First-principles data

When Y6Bi3Sb2Te (C2/m) is calculated with r2SCAN+rVV10, the ΔEf is -1.32 eV per atom.